compound & symmetry & method & volume [Å³/atom] \\
\hline
Mg$_{3}$Rh$_{4}$Sb (magnesium rhodium antimonide) & R$\bar{3}$m & r2SCAN & 15 \\
Ni-Cu compound Ni$_{3}$Cu$_{4}$ & I4/mmm & r2SCAN & 11 \\